Computed values

Rh (rhodium) in Fm-3m, interstitial bromine (Br(i)) diffusion
functional: PBEsol + harmonic transition-state theory on rescaled r2SCAN geometries and vibrations
remark: not checked against measurements; the small cell strains the interstitial, raising its energy; the small cell strains the saddle, raising its energy; most of the impurity would be trapped at vacancies, so a measured diffusivity would be lower
log10 of the diffusivity in m²/s (100 °C): -25.0
log10 of the diffusivity in m²/s (400 °C): -16.4
log10 of the diffusivity in m²/s (800 °C): -12.4
activation energy of diffusion (Arrhenius slope at 400 °C): 1.43 eV
log10 of the diffusion prefactor D0 in m²/s (400 °C): -5.7

free-standing (111) slab of polar orthorhombic (Pca21) HfO2 with 2 cation layers, c-axis polarization, per 45 Å² cell: 1 extra OH⁻ on the positive side, 1 extra H⁺ on the negative side
functional: r2SCAN+rVV10
remark: not checked against measurements
spacing between cation layers 1 and 2 (counted from the polarization's positive face): 2.937 Å

an isolated pair of neutral F and La atoms, lowest electronic state found, head-on collision, by centre-of-mass energy
functional: scalar-relativistic Hartree-Fock
remark: not checked against measurements; the basis may hold a barely bound electron too tightly
distance of closest approach (at 3000 eV): 0.3274 Å

antipolar Pbca Hf0.5Zr0.5O2 (211) slab in vacuum (5 cation layers), Miller indices referred to a 10.0 × 5.2 × 5.1 Å cell, alternating Hf and Zr planes, 8 H2O adsorbed per 90 Å² cell on each surface
functional: PBEsol on r2SCAN+rVV10 geometries
remark: the same calculation in r2SCAN+rVV10 missed its lab check
surface energy (mean of both faces, relative to the crystal and free H2O at 0 K): -0.35 J/m²
energy change from the bare film (per H2O taken up, negative if favorable): -1.122 eV